Simulation summary

We ran r²SCAN+rVV10 on the (101) surface plane of triclinic Ge₂O₇Sr₃ (P1̄, No. 2) and found that its surface energy is 0.64 J/m2.